Simulation summary

When the reaction O-H* + Ru(dmpd)2 → O-Ru(dmpd)* + Hdmpd (Ru(dmpd)2 = bis(2,4-dimethylpentadienyl)ruthenium) on amorphous SiO2 with 4.1 OH/nm² (surface cell area 1.45 nm², p = 10 Pa) is calculated with transition-state theory on rev-vdW-DF2//r2SCAN+rVV10 (remark: this method missed its lab check on sticking probabilities; a higher saddle may lie on the way; a lower path may exist; one patch of a glass that a learned potential made; the saddle may be that of another motion; the slab has a lower form), the log₁₀ of the net reaction rate per surface site (s⁻¹) at 150 °C, side reactions ignored is -5.3, the log₁₀ of the net reaction rate per surface site (s⁻¹) at 250 °C, side reactions ignored is -4.2, the log₁₀ of the net reaction rate per surface site (s⁻¹) at 350 °C, side reactions ignored is -3.8 and the log₁₀ of the net reaction rate per surface site (s⁻¹) at 450 °C, side reactions ignored is -3.4.